## hexagonal Mn2BiTe (#187)
r2SCAN results
volume: 25 Å³/atom

## tetragonal NaAs (#123)
r2SCAN results
volume: 20 Å³/atom

## monoclinic BaCaMgWN4 (#14), temperature: 300, mass of: Ca, mass: 138.9
Boltzmann equation in PET-OMat, on a structure that the potential relaxed and DFT didn't, with Ca's mass set to 138.9 results
share of the lattice thermal conductivity that is tunnelling between modes at 300 K by the Boltzmann equation in a learned potential, with one element's mass changed: 22.92 %
share of the heat-carrying phonons' scattering that is by four-phonon collisions at 300 K by the Boltzmann equation in a learned potential, with one element's mass changed: 12.7 %
free path beyond which half of the heat is carried at 300 K by the Boltzmann equation in a learned potential, with one element's mass changed: 4.0 nm
lattice thermal conductivity along a at 300 K by the Boltzmann equation in a learned potential, with one element's mass changed: 1.18 W/(m K)
lattice thermal conductivity along b at 300 K by the Boltzmann equation in a learned potential, with one element's mass changed: 1.67 W/(m K)
lattice thermal conductivity along c at 300 K by the Boltzmann equation in a learned potential, with one element's mass changed: 1.45 W/(m K)

## monoclinic Se8S (#5)
r2SCAN results
formation energy: 0.0 eV/atom